Computed values

formula  space group  system  functional  remark  result
reduced-density amorphous InGaZnO₄ (ρ = 5.53 g cm⁻³)  -  O atom (neighbours Ga at 1.80 Å (which has 4 O), Zn at 1.99 Å (4 O), In at 2.17 Å (5 O)), defect-free, melt-quenched sample 4, broadened by 1 eV, energy scale aligned to the experimental peak of ZnO  LAK with a full core hole on r2SCAN geometries  such values missed their lab check; a learned potential made the glass  X-ray absorption onset E_onset at the O K edge (0.25 Mb criterion) 531.64 eV; normalized first moment of the O K-edge XAS spectrum over 528–548 eV 538.58 eV; oxygen K-edge absorption peak energy (1st of 3 peaks) 534.0 eV; energy of the 2nd of 3 peaks in the O K-edge XANES 536.1 eV; O K-edge photoabsorption peak location (no. 3 of 3) 538.3 eV
Ni(111) surface carrying 19.2 adsorbed hydrogen atoms per nm², with no termination before adsorption  -  reaction H(g) → H(surface), 0.62 nm² surface cell  RPBE//r2SCAN+rVV10  r2SCAN+rVV10 missed its lab check; its electronic state is in doubt  mean reaction energy between zero coverage and this coverage -2.61 eV
Chevrel-phase TlMo₆Se₈  -  -  r2SCAN meta-GGA  -  a (hexagonal axes) 9.715 Å; lattice parameter c (hexagonal setting) 12.246 Å
CO₂ on unpassivated, bare W(110)  -  not dissociated, surface concentration 0.88E14 cm-2  rev-vdW-DF2  the same calculation in r2SCAN+rVV10 missed its lab check; at best metastable, as a reacted form is lower in r2SCAN+rVV10  adsorption energy E_ads (negative = exothermic) -1.62 eV
Si2N2O  Cmc21  Al on Si's site, charge -1, C1 symmetry  PBEsol at r2SCAN's lattice  -  aluminum–oxygen bond distance in the defect center 1.724 Å
reaction Mo(CH2CHCH2)Cp(CO)2* → Mo(CH2CHCH2)(CO)2* + (Cp)* on Mo(110) precovered with 1.7 (Cp) per nm²  -  surface cell area 1.75 nm²  rev-vdW-DF2  this method missed its lab check on clean surfaces' barriers; an adsorbed state may be short-lived; a lower path may have been missed; only an estimate, as no saddle converged; DFT didn't follow the whole path  forward barrier Ea,fwd, referenced to the adsorbed reactant 2.62 eV
reaction [Al(H₂O)₆]³⁺ + C₃H₅O₃⁻ ⇌ [Al(C₃H₅O₃)(H₂O)₄]²⁺ + 2 H₂O in aqueous solution  -  ligand, in any protonation state: L-lactate  r2SCAN-D4/SMD//B3LYP-D4 with 12 explicit outer waters  the same calculation in ωB97M-V/SMD missed its lab check; the method's mean absolute error on like measurements is 1.9 log units  log K for binding at 25 °C 6.0
reactant-side complex on the gas-phase pathway from WCl₅ + cyclo[NHSiH₂NHSiH₂] to W(NHSiH₂NHSiH₂Cl)Cl₄  -  doublet; second reactant: a molecular model of a silazane ring of two Si; surface modeled: silicon nitride  ωB97X-D3(BJ)  -  Hirshfeld group charge Q of the atoms originating from the first reactant -0.15 e; net spin population (α − β) on the first reactant moiety 0.98
Sb(NMe2)3 adsorbed on α-cristobalite SiO2(101) with 4.9 single silanols per nm²  -  coverage 0.61 per nm², reacted: SbC6H19N3 (with H from the surface, on O)  RPBE-D3//r2SCAN+rVV10  the same calculation in r2SCAN+rVV10 missed its lab check; other products may be lower  ΔE_ads, reactive, from the gas phase (exothermic < 0) -1.18 eV
reactant complex of the gas-phase reaction Si(CH3)2(N(CH3)2)2 + SiH3NHSiH3 → Si(CH3)2(N(CH3)2)(N(SiH3)2) + HN(CH3)2  -  singlet; second reactant: a molecular model of an imide bridge; surface modeled: silicon nitride  ωB97X-D3(BJ)  -  ΔS(298 K, 1 bar) relative to separated reactants -173.1 J/(mol K); Hirshfeld group charge Q of the atoms originating from the first reactant 0.11 e
reaction MoH* + H* → Mo* + H2* on Si-terminated hexagonal MoSi2(10-11)  -  -  harmonic transition-state theory on RPBE//rev-vdW-DF2  probably too high; only an estimate, as no saddle converged  log10 of the forward rate constant in s⁻¹ at 200 °C, per site at unit coverages 9.2; log10 of the forward rate constant in s⁻¹ at 300 °C, per site at unit coverages 10.5; log10 of the forward rate constant in s⁻¹ at 400 °C, per site at unit coverages 11.4; log₁₀(k_−1/s⁻¹), reverse step, per site with θ = 1 for each reacting adsorbate, T = 300 °C 11.4
AlCl adsorbed on the Ru(0001) surface  -  -  detailed balance with unit sticking on RPBE//rev-vdW-DF2  the same calculation in rev-vdW-DF2 missed its lab check on binding energies  log10 of the desorption rate constant in s⁻¹ at 200 °C -11.7; log10 of the desorption rate constant in s⁻¹ at 300 °C -7.0; log10 of the desorption rate constant in s⁻¹ at 400 °C -3.7
POF₃(ads) → PF₃(ads) + O(ads) on Ir(111) with a preadsorbed PF₃ density of 2.9 nm⁻²  -  surface cell area 1.03 nm²  harmonic transition-state theory on r2SCAN+rVV10//rev-vdW-DF2  the same calculation in rev-vdW-DF2 missed its lab check on clean surfaces' barriers  log10 k_fwd (s⁻¹) at 200 °C 11.9; log10 k_fwd (s⁻¹) at 300 °C 12.1; log10 k_fwd (s⁻¹) at 400 °C 12.2; log₁₀(k_−1/s⁻¹), reverse step, per site with θ = 1 for each reacting adsorbate, T = 300 °C 5.7
Al₄Ca  No. 139  aluminum atoms randomly occupying calcium lattice sites, Ca-site fraction 30%, overall site fraction 6.0/100  r2SCAN on PBEsol geometries  the lattice partly rebuilt itself on relaxing; a cell changed shape, which a film might not allow  estimated relative weight of Ca states in the Fermi-level PDOS 21 %; estimated relative weight of Al states in the Fermi-level PDOS 79 %
zero-bias MIM junction of FE HfO₂(001) (Pca2_1) with Pd(111) on both sides  -  tFE = 8 cation layers, Pd (fcc) strained to the FE, abrupt interfaces, single domain, P referenced to Fm-3m fluorite  RPBE on r2SCAN+rVV10 geometries  the same calculation in HSE06 missed its lab check; the electrode is strained by up to 5.3%; an electrode reconstructed  electron SBH at the interface on the tail side of the polarization vector 2.63 eV; electron injection barrier at the electrode to which the polarization points 3.01 eV; hole injection barrier at the electrode from which the polarization points away 1.97 eV; hole SBH at the interface on the head side of the polarization vector 1.59 eV
MoPt2  Immm  r2SCAN structure, axes a < b < c  GGA-PBEsol  the lattice has imaginary phonons at 295 K in one or more functionals  Sharvin conductance per unit area through the (001) plane 0.618 ×10¹⁵ S/m²; Sharvin conductance per unit area through the (100) plane 1.24 ×10¹⁵ S/m²; Sharvin conductance per unit area through the (010) plane 0.762 ×10¹⁵ S/m²; Sharvin conductance per unit area through the (110) plane 1.10 ×10¹⁵ S/m²; Sharvin conductance per unit area through the (101) plane 1.19 ×10¹⁵ S/m²; Sharvin conductance per unit area through the (011) plane 0.734 ×10¹⁵ S/m²
diamond cubic Si  Fd-3m  Ge on Si's site next to interstitial C, charge -1, spin 1/2, about Cs symmetry, nucleus: Si with 4 Si at 2.32 to 2.36 Å, 3.69 Å from the atom with the most spin, mean of 2 alike  r2SCAN on HSE06 geometries  the isotropic part lacks core polarization  ²⁹Si isotropic hf coupling (Axx + Ayy + Azz)/3 -21.2 MHz; anisotropic part b of the silicon-29 hyperfine interaction (where A∥ = a + 2b) -2.69 MHz
gas-phase EI fragmentation GeHBr₃ + e⁻ → [GeHBr₂]⁺ + Br + 2e⁻  -  -  CCSD(T)//ωB97X-D3(BJ)  not checked against measurements  0 K thermochemical threshold energy 11.19 eV
amorphous MoO₃, OH coverage 4.1 nm⁻² (native MoOx model)  -  butanal adsorbed, 1.46 nm² supercell  ωB97M-V//r2SCAN+rVV10  not checked against measurements; one patch of a glass that a learned potential made  molecular ΔE_ads (negative for binding) -0.99 eV
beta-Ga₂O₃ (C2/m) containing 3.2×10²¹ zirconium atoms per cubic centimeter in place of 8.33% of its gallium atoms  -  neutral impurity under periodic boundary conditions, site surrounded by 6 O, cell held at the undoped r2SCAN lattice, without spin-orbit coupling  TASK on r2SCAN geometries  not checked against measurements; dopant states pin the Fermi level, so the carrier count is an estimate  rigid-band EF − E_CBM of the pure host at equal electron concentration 1.636 eV; g(EF) of the undoped host in the rigid-band model at equal electron concentration 3.2e+21 per eV per cm³
interstitial H at the coincidence interface of tetragonal MoSi2(110) with bcc Ta(110)  -  solute coverage 1 atom per 1.06 nm², 3:7 coincidence cell, 24.7° rotation, Ta strained 1.4% and -3.1%  GGA-PBEsol  the same calculation in r2SCAN missed its lab check; an idealized interface, with no sites tried inside the Ta; the conductor would break within itself first  Rice-Wang embrittlement energy per solute atom, signed negative for embrittlers and positive for cohesion enhancers, solute ending up on the MoSi₂ fracture surface 0.11 eV
La3Ge3Cl2  C2/m  r2SCAN structure, axes b < c < a  r2SCAN with spin–orbit coupling  without dispersion, so weakly bound layers or chains may lie too far apart  resistivity scaling figure of merit ρλ (constant-λ approximation, from orientation-averaged σ) 52.6 ×10⁻¹⁶ Ω m²
aluminum  No. 225  W_Al-O_i pair, 108-atom host supercell, defects separated by 2.18 Å, no host atom adjacent to both, 3 aluminum atoms next to the oxygen  r2SCAN meta-GGA  -  closest O-Al contact 1.81 Å
GeAsSe  No. 52  sulfur dopant on a selenium site, optimal growth conditions for doping, S at -0.44 eV and Se at -0.29 eV on a chemical-potential scale where the pure elements are 0  r2SCAN+rVV10 with HSE06 band edges  not checked against measurements  E_form at the VBM (q = 0) 0.01 eV; defect formation energy E^f for a mid-gap Fermi level 0.01 eV